Computed values

Formula, Symmetry, Theory, αe, Polaron binding energy E_pol (electron) [meV], Valence-band Fröhlich constant, E_bind of the hole polaron [meV], Mean polar LO phonon energy [meV]
Ba4 Hf3 O12 Ti1, "Amm2, #38", DFT-r2SCAN, 4.82, 361, 4.21, 310, 69